formula	symmetry	case	theory	remark	theoretical band gap E_g [eV]	measured
Ti4ZnPd	Cmmm	-	WC	-	0.0	-
tetragonal Cu1 Y1 Zr2	P4mm, no. 99	-	HISS+SOC	-	0.0	-
Sr2TaNO3	Cmcm	-3.6% biaxial strain in the (010) plane	HSE03	-	1.6	-
trigonal Ca1 Mg1 Pd2 Si2	P-3m1, no. 164	keeping the CaMgPd2Ga2 lattice	GAM	doubtful: it relaxed to a cell whose proportions differ from the given one's by over 8%	0.0	-
Al5P2As3	I-4m2	-1% biaxial strain in the (110) plane	PBE0	-	2.7	-
geikielite (MgTiO3)	R-3	-3% uniaxial strain along [0001]	DD-r2SCANH	-	5.9	unstrained MgTiO3 (R-3): band gap = 3.7 eV (298 K)
orthorhombic Al1 Sc3 Si2	Immm, no. 71	+3.38% shear, axes [100] and [010]	HSE06	-	0.0	-
trigonal C2 N1 V1 Zr2	P-3m1, no. 164	-	AM05	-	0.0	-